Task: estimate the the free ion's multiplets result for the neodymium molybdenum selenide NdMo₆Se₈ [R3̄, #148].
Answer: free f ion's effective moment at 300 K 3.7 μB

Task: estimate the the free ion's multiplets result for C₂DyKO₆ [C2/c, #15].
Answer: free f ion's effective moment at 300 K 10.6 μB